Formula  Symmetry  System  Theory  Remark  Surface energy γ [J m-2]  experiment
monoclinic RuNi2Cu2  #12  (001)-oriented surface, film 12.2 angstroms in thickness  SevenNet-l3i5 (machine-learned potential)  -  1.8  -
trigonal MgZn3S2Se2  #156  (11-20)-oriented surface, film 4.0 angstroms in thickness  PBEsol+D3  doubtful: it includes the strain energy of another functional's geometry  0.6  -
tetragonal NaAlSi  #129  (100)-oriented surface, film 4.1 angstroms in thickness  DFT-LDA  -  0.8  -
β1-NiZn  -  (110)-oriented surface, film 5.8 angstroms in thickness  DFT (PBE)  -  1.6  -
orthorhombic InGa2Al2Sb5  #44  (100)-oriented surface, film 4.5 angstroms in thickness  PET-OMAD-S+D3(BJ) (machine-learned potential)  -  0.7  -
C40 vanadium disilicide  -  (0001)-oriented surface, film 12.6 angstroms in thickness  CHGNet 0.3.0 (machine-learned potential)  -  0.8  -
hexagonal dinickel germanide  #194  (11-20)-oriented surface, film 7.9 angstroms in thickness  DFT (PBEsol)  -  1.5  -
orthorhombic AgCuO4  #74  (110)-oriented surface, film 6.1 angstroms in thickness  SevenNet-l3i5 (machine-learned potential)  -  0.3  -
tetragonal LiBGeO4  #82  (100)-oriented surface, film 11.3 angstroms in thickness  SevenNet-0+D3(BJ) (machine-learned potential)  -  1.6  -
rhombohedral AgLiCl2  #166  (10-10)-oriented surface, film 6.5 angstroms in thickness  LDA (VWN)  doubtful: it includes the strain energy of another functional's geometry  0.4  -
rutile titanium dioxide  #136  (100)-oriented surface, film 4.6 angstroms in thickness  DFT (PBEsol)  -  0.8  TiO2 (rutile, P42/mnm): mean surface energy 2.2 J/m² (anhydrous surface)
tetragonal ordered Mg0.5Zn0.5O  #123  (110)-oriented surface, film 4.2 angstroms in thickness  DFT (PBEsol)  -  0.9  -